Simulation summary

| Compound | System | Method | Remark | Result |
|---|---|---|---|---|
| hydroxylated (101) face of α-cristobalite (SiO2) bearing 4.9 Q³ silanols per nm² | etch step (*NH)SiF2(CH3) + HF(g) + NH3(g) → *NH2 + NH3(g) + SiF3(CH3)(g) (HF breaking the last Si-N back bond, with NH3 as the proton's relay), simulation cell of 1.63 nm² | HSE06-D3(BJ)//r2SCAN+rVV10 with a CCSD(T) cluster correction | r2SCAN+rVV10 missed its lab check on barriers; a lower path may exist; a proton is already shared or passed in the adsorbed state | activation energy from the adsorbed state 0.58 eV |
| Ge(100)-(2×1) passivated with one I per dimer atom (two per dimer) | etch step (*Ge)2(*GeI)GeI + HF(g) → (*Ge)2GeIF + *GeHI (HF breaking the Ge-Ge dimer bond), surface area of 1.28 nm² per cell | HSE06-D3(BJ)//r2SCAN+rVV10 with a ωB97M-V cluster correction | r2SCAN+rVV10 missed its lab check on barriers; a lower path may exist | activation energy from the adsorbed state 2.39 eV; energy of the transition state relative to the isolated reactants 2.19 eV; barrier height for the reverse reaction 1.38 eV |